Compound; Case; Functional; Remark; Out-of-plane electric field in the film (negative if it opposes the polarization) [MV/cm]
short-circuited Mo(110)/Hf₀.₅Zr₀.₅O₂(001)/Mo(110) capacitor with a polar Pca2_1 film; film 8 cation planes thick, ordered alloying, bcc Mo at the film's in-plane lattice constant, sharp monodomain, cubic fluorite reference for P, Ru monolayer substituting the top electrode's film-side first plane, polarization pointing from the bottom interface toward the top; PBEsol on r²SCAN+rVV10 geometries; "not checked against measurements; an electrode reconstructed"; 4.8
MFM capacitor at 0 V (ferroelectric: Pca21 Hf₀.₅Zr₀.₅O₂ (111), both electrodes: Rh (111)); 6 cation planes thick, ordered alloy, fcc Rh strained to fit the film, abrupt single-domain model, polarization counted from cubic fluorite, with 1/2 H added for each outermost cation at its top interface, polarized away from the top interface; TASK on r²SCAN+rVV10 geometries; not checked against measurements; 0.1